When La<sub>3</sub>Rh<sub>2</sub>In<sub>3</sub> (space group C2/m, No. 12) is calculated with r2SCAN, the N_5d(E<sub>F</sub>) of La in states/(eV·La atom) is 0.51, the N_4f(E<sub>F</sub>) of La in states/(eV·La atom) is 0.079, the N_4d(E<sub>F</sub>) of Rh in states/(eV·Rh atom) is 0.26, the N_5s(E<sub>F</sub>) of In in states/(eV·In atom) is 0.029 and the N_5p(E<sub>F</sub>) of In in states/(eV·In atom) is 0.40.